RbIn2TlSe4 [P-6m2, No. 187], biaxially strained by +2% in the (10-10) plane, cell otherwise fixed | r2SCAN meta-GGA | calculated smallest valence-to-conduction band gap at the same k-point 1.379 eV